Computed values

lead metastannate (PbSnO3) in No. 87 by MS2 => mean electron effective mass 0.49 electron masses
B2NP in No. 38 by rVV10 => mean electron effective mass 0.48 electron masses
ordered GeS0.5Se0.5 in No. 11 by GLLB-SC => mean electron effective mass 0.28 electron masses
Hf2O9SnSr3 in No. 123, [110], [001] shear strain component = +3.6% by RPBE => mean electron effective mass 0.42 electron masses
ordered Sc0.5Al0.5N in No. 8, -3% strain applied along the [001] axis by r2SCAN => mean electron effective mass 0.81 electron masses
Al2Ga2O8Sn in No. 12, under biaxial strain of -1% in the (001) plane by PBEsol => mean electron effective mass 0.33 electron masses
ordered Sc0.8In0.2N in No. 166 by r2SCAN => mean electron effective mass 0.41 electron masses
Li2NbO6Ta in No. 5, +1% strain applied along the [010] axis by WC => mean electron effective mass 1.81 electron masses